Computed values

formula; system; theory; remark; ΔE_vac relative to the adsorbate-free surface [eV]
fluorinated monoclinic HfO2(-111) with a surface F density of 18.3 × 10¹⁴ cm⁻²; intact adsorbed Mo(CO)6, adsorbate coverage of 0.76 per nm²; r2SCAN on r2SCAN+rVV10 geometries; "the surface is metastable, as it has a lower form; a bond of the surface opens"; -0.54
OH-terminated amorphous SiO2 (4.1 OH nm⁻²); reacted AlMe2(OiPr) (split into C4H10AlO (on O) and CH3 (on Si)), adsorbate coverage of 0.69 per nm²; r2SCAN on r2SCAN+rVV10 geometries; "one small patch, and a learned potential made the glass; the surface is metastable, as it has a lower form; other products may be lower"; -0.44
H/Si0.5Ge0.5(100)-(2×1) with two H per dimer, one on each atom; reacted H2O2 (split into 2 × OH (on Si)), adsorbate coverage of 0.82 per nm²; r2SCAN on r2SCAN+rVV10 geometries; "one random arrangement of the alloy; other products may be lower"; -0.07
bare β-Si3N4(0001); reacted acetylacetone (enol) (split into C5H7O2 (on N and Si) and H (on N)), coverage 0.67 per nm²; r2SCAN on r2SCAN+rVV10 geometries; "the surface is metastable, as it has a lower form; other products may be lower"; -0.44
Si(100)-(2×1) with one OH and one H coadsorbed on each dimer in a non-alternating arrangement along the row; intact adsorbed AlEt3, adsorbate coverage of 0.85 per nm²; r2SCAN on r2SCAN+rVV10 geometries; -; 0.61
hydroxylated α-Al2O3(0001), with 15.3 bridging OH per nm²; adsorbed atomic S, coverage 0.73 per nm²; r2SCAN on r2SCAN+rVV10 geometries; -; 0.68
amorphous InGaZnO4 with 6.9 OH per nm²; reacted F2 (split into F (on Ga and Zn) and F (on Ga)), coverage 0.86 per nm²; r2SCAN on r2SCAN+rVV10 geometries; "one small patch, and a learned potential made the glass; the surface is metastable, as it has a lower form; other products may be lower"; 0.45
clean Cu2O(111); adsorbed product of the step HfCl4 → HfCl3* + Cl*, adsorbate coverage of 0.81 per nm²; r2SCAN on r2SCAN+rVV10 geometries; "another termination may be more stable; the surface is metastable, as it has a lower form; the product may have lower forms"; 0.84